DFT results

- rhombohedral TiNbC₂ (R3̄m, #166), point defect B_C, site fraction 1/14: MACE-MPA-0 (machine-learned potential) substitution energy E_sub 0.49 eV
- tetragonal MgTa₂O₆ (magnesium tantalate) (P4₂/mnm, #136), point defect Nb_Ta, site fraction 1/8: PBE substitution energy E_sub 0.63 eV
- trigonal NbWSe₂Te₂ (P3m1, #156), point defect Cl_Te (site 1 of 4), site fraction 1/12: MACE-MPA-0 (machine-learned potential) (remark: doubtful: it includes the strain energy of another functional's geometry) substitution energy E_sub 0.06 eV
- rhombohedral ScZnAlO₄ (R3m, #160), point defect Ag_Zn, site fraction 1/4: PET-OMat-S+D3(BJ) (machine-learned potential) substitution energy E_sub 3.99 eV
- tetragonal TaWCo₆ (P4/mmm, #123), point defect Fe_W, site fraction 1/4: PBEsol substitution energy E_sub 1.11 eV
- orthorhombic MgAlB₄ (Immm, #71), point defect Hg_Al, site fraction 1/4: PBEsol substitution energy E_sub 3.27 eV
- α′-Ag₃In, point defect Sn_In, site fraction 1/8: PBEsol substitution energy E_sub 0.17 eV
- trigonal Ga₄TeSe₃ (P3m1, #156), point defect Br_Se (site 2 of 3), site fraction 1/12: PET-OMAD-S+D3(BJ) (machine-learned potential) substitution energy E_sub 0.45 eV
- sillimanite (Al2SiO5) (Pnma), Cr substituting for Si, 1 in 4: PBEsol (remark: doubtful: it includes the strain energy of another functional's geometry) substitution energy E_sub 3.96 eV
- GeSi3 (P-6m2), B substituting for Si (next to 1 Ge and 3 Si), 1 in 24: PBEsol substitution energy E_sub 0.78 eV
- MgCuSn (F-43m), Cd substituting for Mg, 1 in 8: MACE-MPA-0 (machine-learned potential) substitution energy E_sub 0.61 eV
- cubic PdSe₂ (palladium diselenide) (Pa3̄, #205), point defect Cu_Pd, site fraction 1/8: r2SCAN substitution energy E_sub 0.39 eV
- trigonal In₃GaN₄ (P3m1, #156), point defect O_N (site 2 of 4), site fraction 1/16: LDA (remark: doubtful: it includes the strain energy of another functional's geometry) substitution energy E_sub -2.34 eV
- WMoO6 (Amm2), V substituting for Mo, 1 in 4: WC (remark: doubtful: it includes the strain energy of another functional's geometry) substitution energy E_sub 0.52 eV
- trigonal Pb₃S₂Se (P3̄m1, #164), point defect Sb_Pb (next to 6 S), site fraction 1/12: PET-OMat-S (machine-learned potential) (remark: doubtful) substitution energy E_sub 1.08 eV
- orthorhombic NaSnP (Cmc2₁, #36), point defect S_P, at a (101̄0) biaxial strain of +1% (ordered structure's axes), site fraction 1/8: PBE substitution energy E_sub -0.43 eV
- trigonal HfZrS₂Se₂ (P3m1, #156), point defect As_S (next to 3 Hf), site fraction 1/8: LDA (remark: doubtful: it includes the strain energy of another functional's geometry) substitution energy E_sub 2.64 eV
- rutile germania (P4₂/mnm, #136), point defect N_O, site fraction 1/16: PBEsol substitution energy E_sub 4.30 eV
- B4N3P (Cm), C substituting for N (site 2 of 3), 1 in 12: MACE-MPA-0 (machine-learned potential) substitution energy E_sub 1.79 eV
- trigonal ZrTiS₃Se (P3m1, #156), point defect Sb_Zr, site fraction 1/4: PET-OMat-S+D3(BJ) (machine-learned potential) substitution energy E_sub 4.57 eV
- orthorhombic W₃MoO₁₂ (Amm2, #38), point defect Cl_O (site 4 of 5), site fraction 1/24: PBE (remark: doubtful: it includes the strain energy of another functional's geometry) substitution energy E_sub 1.97 eV
- monoclinic Hf₅C₂N₃ (C2/m, #12), point defect B_N (site 1 of 2), site fraction 1/9: MACE-MPA-0 (machine-learned potential) substitution energy E_sub 2.78 eV
- hexagonal NbW₂CN₂ (P6̄m2, #187), point defect Ta_W, at a (0001) biaxial strain of -2.4% (ordered structure's axes), site fraction 1/8: r2SCAN (remark: doubtful: it includes the strain energy of another functional's geometry) substitution energy E_sub -1.59 eV
- cubic PtPdSi (F4̄3m, #216), point defect Au_Pd, site fraction 1/8: PET-OMAD-S (machine-learned potential) substitution energy E_sub 1.36 eV
- triclinic Ga₅AlSb₆ (P1, #1), point defect In_Ga (site 5 of 5), site fraction 1/10: optB88-vdW (remark: doubtful: it includes the strain energy of another functional's geometry) substitution energy E_sub 0.23 eV
- Na3AgIn2 (Fd-3m), Au substituting for Ag, 1 in 4: PET-OMat-S (machine-learned potential) substitution energy E_sub -0.56 eV
- trigonal Ti₃NbAl₂C₂ (P3m1, #156), point defect N_C (next to 3 Nb and 3 Ti), site fraction 1/8: SevenNet-l3i5 (machine-learned potential) substitution energy E_sub -1.19 eV
- L12 Ni₃Mn (Pm3̄m, #221), point defect Cu_Mn, site fraction 1/8: PBEsol substitution energy E_sub 0.59 eV
- CdZn3S3Se (R3m), Bi substituting for Cd, 1 in 4: SevenNet-l3i5 (machine-learned potential) substitution energy E_sub 1.43 eV
- orthorhombic AlBN₂ (Pmc2₁, #26), point defect Si_B, site fraction 1/16: BLYP (remark: doubtful: it includes the strain energy of another functional's geometry) substitution energy E_sub 2.32 eV
- monoclinic SnGe₂O₆ (C2/c, #15), point defect Bi_Sn, site fraction 1/4: r2SCAN substitution energy E_sub 2.82 eV
- TaNbC2 (P4/mmm), Cr substituting for Nb, 1 in 8: PBEsol substitution energy E_sub 1.94 eV